Q: What does PET-OMat-S (machine-learned potential) give for the (001) surface of ZrTiO4 [P21] (15.4 Å film)?
A: The γ$_{surf}$ is 2.13 J/m2.

Q: What does PET-OMat-S (machine-learned potential) give for a (010)-oriented surface of TiTaSi$_4$ [Amm2] (5.3 Å film)?
A: The γ$_{surf}$ is 1.92 J/m2.

Q: What does MACE-MPA-0+D3(BJ) (machine-learned potential) give for a (100)-oriented surface of anatase TiO$_2$ (3.8 Å film)?
A: The γ$_{surf}$ is 0.72 J/m2.
In experiments on TiO2 (anatase, I41/amd), the mean surface energy is 0.7 J/m².

Q: What does PET-OMat-S (machine-learned potential) give for the (11-20) surface of PbCdTe2 [R-3m] (9.0 Å film)?
A: The γ$_{surf}$ is 0.11 J/m2.